First-principles data

Task: estimate the HSE06 hybrid DFT result for a near-interface Si vacancy in a pseudomorphic Si0.75Ge0.25/Si(001) heterostructure (4.8 Å into the Si from interface 1, at a site bonded to 4 Si) (remark: one site in one model; this method missed its lab check; includes rebonding).
Answer: vertical CTL from q = -1 to q = -2 with respect to the Si0.75Ge0.25 VBM 0.97 eV, energy gained by relaxing the defect in charge state -2 from the geometry of charge state -1 0.35 eV, vertical CTL from q = -2 to q = -1 with respect to the Si0.75Ge0.25 VBM 0.43 eV, energy gained by relaxing the defect in charge state -1 from the geometry of charge state -2 0.18 eV and 1D configuration coordinate offset ΔQ, charge states -1/-2 6.6 amu^½ Å

Task: estimate the HSE06 hybrid DFT result for a single silicon vacancy near the boundary between SiO2 and (001) Si0.75Ge0.25 epitaxially strained to Si (8.9 Å into the Si0.75Ge0.25 from interface 2, at a site bonded to 1 Ge + 3 Si) (remark: one site in one model; one charge is only metastable; not converged with the cell's size; this method missed its lab check).
Answer: vertical CTL from q = +1 to q = 0 with respect to the Si0.75Ge0.25 VBM 0.17 eV, energy gained by relaxing the defect in charge state 0 from the geometry of charge state +1 0.29 eV and 1D configuration coordinate offset ΔQ, charge states +1/0 8.7 amu^½ Å